Task: estimate the DFT-HSE06 result for a Fe_Sn center in rutile SnO2 (charge -1, spin 5/2, about D2h symmetry, nucleus: Sn with 6 O at 2.03 to 2.08 Å, 3.69 Å from the atom with the most spin, mean of 8 alike) (remark: the isotropic part lacks core polarization).
Answer: Fermi contact term of the ¹¹⁹Sn hyperfine interaction -11.3 MHz and axial hyperfine parameter b(¹¹⁹Sn) in A∥ = a + 2b -1.20 MHz